We ran r2SCAN meta-GGA on orthorhombic Fe3Zn [Cmmm, #65] (remark: the magnetic order is undecided) and found that its largest atomic moment is 2.82 μB, its magnetisation is 0.00 T, its size of the spin polarisation at Fermi level is 0.0 % and its lead of parallel spins over the best other order is -2 meV per magnetic atom.